DFT results

RbZnP [P63/mmc], (11-20) surface, 6.1 Å film | hybrid DFT (HSE06) | mean distance to the nearest neighbour 2.620 Å | distance between the film's outermost nuclei 4.943 Å | shortest distance between two atoms 2.208 Å
Al5RhIr4 [P4/mmm], (110) face, film thickness 6.3 Å | DFT (r2SCAN) | mean distance to the nearest neighbour 2.552 Å | distance between the film's outermost nuclei 4.405 Å | shortest distance between two atoms 2.515 Å
ThPd2Ge2 [I4/mmm], (100) surface, 4.3 Å film | DFT (r2SCAN) | mean distance to the nearest neighbour 2.603 Å | distance between the film's outermost nuclei 2.789 Å | shortest distance between two atoms 2.515 Å
InCd2CuS4 [I-42m], (100) face, film thickness 5.6 Å | DFT (r2SCAN) | mean distance to the nearest neighbour 2.386 Å | distance between the film's outermost nuclei 5.527 Å | shortest distance between two atoms 2.141 Å
AgCuHgSiS4 [I-4], (100) surface, 11.0 Å film | DFT (r2SCAN) | mean distance to the nearest neighbour 2.248 Å | distance between the film's outermost nuclei 10.81 Å | shortest distance between two atoms 2.079 Å
HfPd4Al3 [R-3m], (11-20) surface, 11.0 Å film | DFT (r2SCAN) | mean distance to the nearest neighbour 2.617 Å | distance between the film's outermost nuclei 9.083 Å | shortest distance between two atoms 2.539 Å
Zn2HgTe3 [P3m1], (11-20) face, film thickness 6.6 Å | DFT (r2SCAN) | mean distance to the nearest neighbour 2.637 Å | distance between the film's outermost nuclei 5.122 Å | shortest distance between two atoms 2.590 Å
CeLi3Sb2 [P-3m1], (10-10) face, film thickness 3.9 Å | DFT (PBEsol) | mean distance to the nearest neighbour 2.801 Å | distance between the film's outermost nuclei 3.325 Å | shortest distance between two atoms 2.697 Å
NiAu5 [C2/m], (100) surface, 4.4 Å film | DFT (r2SCAN) (remark: doubtful: the cell's symmetry or starting geometry may have kept it from a lower structure) | mean distance to the nearest neighbour 2.671 Å | distance between the film's outermost nuclei 2.845 Å | shortest distance between two atoms 2.617 Å
La3Al2Sn2 [Immm], (010) surface, 4.6 Å film | DFT (r2SCAN) | mean distance to the nearest neighbour 2.894 Å | distance between the film's outermost nuclei 2.705 Å | shortest distance between two atoms 2.669 Å
InGa2P2Sb [Imm2], (100) surface, 8.1 Å film | hybrid DFT (HSE06) | mean distance to the nearest neighbour 2.426 Å | distance between the film's outermost nuclei 6.862 Å | shortest distance between two atoms 2.336 Å
Pt4Fe3Ti2 [C2/m], (001) face, film thickness 7.7 Å | DFT (PBEsol) | mean distance to the nearest neighbour 2.591 Å | distance between the film's outermost nuclei 6.542 Å | shortest distance between two atoms 2.553 Å
GaPu3 [Pm-3m], (111) face, film thickness 7.7 Å | DFT (PBEsol) (remark: not the ground state) | mean distance to the nearest neighbour 3.075 Å | distance between the film's outermost nuclei 5.135 Å | shortest distance between two atoms 3.053 Å
GaNi2Zr2Sb [I-42d], (110) face, film thickness 8.4 Å | DFT (r2SCAN) | mean distance to the nearest neighbour 2.493 Å | distance between the film's outermost nuclei 6.834 Å | shortest distance between two atoms 2.456 Å
CsLiI2 [Immm], (001) surface, 8.6 Å film | DFT (r2SCAN) | mean distance to the nearest neighbour 3.054 Å | distance between the film's outermost nuclei 6.446 Å | shortest distance between two atoms 2.769 Å
AlCuPtMn, film with its surfaces parallel to the (110) planes, thickness of about 11 Å, with substitution of the outermost Al by In | DFT (PBEsol) | mean distance to the nearest neighbour 2.555 Å | height between the outermost atoms 9.233 Å | distance from a replaced site to the nearest atom of the rest of the film 2.674 Å
SnAu3Sb2 [I4/mmm], (100) face, film thickness 4.0 Å | DFT (r2SCAN) | mean distance to the nearest neighbour 2.649 Å | distance between the film's outermost nuclei 3.891 Å | shortest distance between two atoms 2.647 Å
Y5PdTe4, (110) film, about 13 Å thick (on the ordered crystal's own axes), with Se for the outermost Te | DFT (PBEsol) | mean distance to the nearest neighbour 2.821 Å | height between the outermost atoms 11.79 Å | distance from a replaced site to the nearest atom of the rest of the film 2.840 Å
Al2Ga2NP3 [R3m], (11-20) face, film thickness 3.7 Å | DFT (r2SCAN) | mean distance to the nearest neighbour 2.103 Å | distance between the film's outermost nuclei 2.574 Å | shortest distance between two atoms 1.814 Å
Al2BP3 [Imm2], (100) face, film thickness 5.4 Å | hybrid DFT (HSE06) | mean distance to the nearest neighbour 2.094 Å | distance between the film's outermost nuclei 4.035 Å | shortest distance between two atoms 1.921 Å
NiIrTiSc [F-43m], (110) face, film thickness 8.8 Å | DFT (r2SCAN) | mean distance to the nearest neighbour 2.561 Å | distance between the film's outermost nuclei 7.121 Å | shortest distance between two atoms 2.481 Å
ordered Mg0.25Zn0.75O [Cmcm], (100) face, film thickness 7.8 Å | DFT (r2SCAN) | mean distance to the nearest neighbour 1.881 Å | distance between the film's outermost nuclei 6.861 Å | shortest distance between two atoms 1.841 Å
LiTaCoAl [F-43m], (110) surface, 8.3 Å film | DFT (r2SCAN) | mean distance to the nearest neighbour 2.461 Å | distance between the film's outermost nuclei 8.951 Å | shortest distance between two atoms 2.358 Å
Rb2NaRhCl6 [P-3m1], (10-10) surface, 12.0 Å film | hybrid DFT (HSE06) | mean distance to the nearest neighbour 2.587 Å | distance between the film's outermost nuclei 10.07 Å | shortest distance between two atoms 2.352 Å